Computed values

At the r2SCAN meta-GGA level, A15 Ta3Au (#223) (-3% biaxial strain in the (111) plane) (remark: doubtful) shows an elastic strain energy of 21.75 meV/atom.
At the DFT (PBEsol) level, Hg2Zn2S3Te (#160) (+0.5% biaxial strain in the (11-20) plane) shows an elastic strain energy of 0.224 meV/atom and an average in-plane stress (σxx + σyy)/2 (tensile > 0) of 0.405 GPa.
At the PET-MAD-S 1.6 (machine-learned potential) level, Ba2LaTaO6 (#14) (+2.4% biaxial strain in the (010) plane) shows an elastic strain energy of 11.90 meV/atom and an average in-plane stress (σxx + σyy)/2 (tensile > 0) of 4.747 GPa.
At the PET-OMAD-S (machine-learned potential) level, Sr2SnH8 (#12) (+1% biaxial strain in the (001) plane) shows an elastic strain energy of 0.522 meV/atom and an average in-plane stress (σxx + σyy)/2 (tensile > 0) of 0.560 GPa.
At the DFT-LDA level, SrCuSeF (#129) (+1.5% biaxial strain in the (001) plane) shows an elastic strain energy of 2.523 meV/atom and an average in-plane stress (σxx + σyy)/2 (tensile > 0) of 1.611 GPa.
According to PET-MAD-S 1.6 (machine-learned potential), Mg3Pb4S7 (#166) (+2.25% shear strain between [1-100] and [0001]) has an elastic strain energy of 1.679 meV/atom and a shearing stress (τ) of 1.037 GPa.
At the DFT (PBEsol) level, SrCaY4O8 (#38) (+2.4% biaxial strain in the (001) plane, other dimensions held) shows an elastic strain energy of 13.38 meV/atom and an average in-plane stress (σxx + σyy)/2 (tensile > 0) of 6.239 GPa.
According to PET-OMat-S (machine-learned potential), CsY5S8 (#12) (-3.6% biaxial strain in the (001) plane) has an elastic strain energy of 22.28 meV/atom and an average in-plane stress (σxx + σyy)/2 (tensile > 0) of -3.704 GPa.
At the HSE06 hybrid DFT level, ZrNbFe2P2 (#31) (+3% shear strain between [001] and [010]) shows an elastic strain energy of 6.068 meV/atom and a shearing stress (τ) of 5.000 GPa.
At the rVV10 level, Kr (#225) (+1% biaxial strain in the (111) plane) shows an elastic strain energy of -0.007 meV/atom and an average in-plane stress (σxx + σyy)/2 (tensile > 0) of 0.116 GPa.
At the r2SCAN meta-GGA level, RbKCl2F12 (#148) (+1% biaxial strain in the (11-20) plane) shows an elastic strain energy of -0.156 meV/atom and an average in-plane stress (σxx + σyy)/2 (tensile > 0) of 0.417 GPa.
At the DFT (PBEsol) level, antiperovskite Ti3InN (-0.8% uniaxial strain along [001]) shows an elastic strain energy of -0.184 meV/atom and a uniaxial tensile stress (negative in compression) of 0.018 GPa.
At the GFN1-xTB (tight binding) level, TaNb6 (#139) (+2.4% biaxial strain in the (001) plane) shows an elastic strain energy of 10.45 meV/atom and an average in-plane stress (σxx + σyy)/2 (tensile > 0) of 3.478 GPa.
At the DFT (PBEsol) level, Cu2NbVO6 (#146) (-3% uniaxial strain along [0001]) shows an elastic strain energy of 4.622 meV/atom and a uniaxial tensile stress (negative in compression) of -4.222 GPa.
At the r2SCAN meta-GGA level, Ba2TlPCl2 (#187) (+4.5% biaxial strain in the (0001) plane) shows an elastic strain energy of 23.64 meV/atom and an average in-plane stress (σxx + σyy)/2 (tensile > 0) of 2.423 GPa.
According to r2SCAN meta-GGA, MgPt4Zn3 (I4/mmm) (+2.4% biaxial strain in the (100) plane, other dimensions held) (remark: doubtful) has an elastic strain energy of 18.38 meV/atom.
At the PET-MAD-S 1.6 (machine-learned potential) level, V3B4 (Immm) (+4.5% shear strain between [001] and [010]) shows an elastic strain energy of 12.06 meV/atom and a shearing stress (τ) of 10.29 GPa.
According to CHGNet 0.3.0 (machine-learned potential), Ti3Si5Ge (C2) (-2.25% uniaxial strain along [100]) has an elastic strain energy of 1.546 meV/atom and a uniaxial tensile stress (negative in compression) of -1.540 GPa.
According to MACE-MPA-0 (machine-learned potential), Pb4Cu4TeSSe4 (#2) (-1.2% biaxial strain in the (100) plane) has an elastic strain energy of 0.835 meV/atom and an average in-plane stress (σxx + σyy)/2 (tensile > 0) of -0.460 GPa.
At the PET-OMAD-S (machine-learned potential) level, Al7Sb5As2 (R3m) (+1% biaxial strain in the (0001) plane) shows an elastic strain energy of 1.929 meV/atom and an average in-plane stress (σxx + σyy)/2 (tensile > 0) of 1.126 GPa.
At the DFT (PBEsol) level, LaAg2O4 (#88) (-1.5% biaxial strain in the (001) plane) shows an elastic strain energy of 3.510 meV/atom and an average in-plane stress (σxx + σyy)/2 (tensile > 0) of -2.569 GPa.
According to PET-OMat-S (machine-learned potential), ZrTi2Si2 (P4/mbm) (-3% uniaxial strain along [001], other dimensions held) has an elastic strain energy of 8.078 meV/atom and a uniaxial tensile stress (negative in compression) of -5.465 GPa.
According to r2SCAN meta-GGA, Zn5HgSe3Te3 (#156) (+4.5% shear strain between [11-20] and [1-100]) has an elastic strain energy of 3.670 meV/atom and a shearing stress (τ) of 1.003 GPa.
At the CHGNet 0.3.0 (machine-learned potential) level, SrRu2Ga5 (#71) (+4.5% shear strain between [010] and [100]) (remark: doubtful: it relaxed to a cell whose proportions differ from the given one's by over 8%) shows an elastic strain energy of 1.260 meV/atom and a shearing stress (τ) of 0.477 GPa.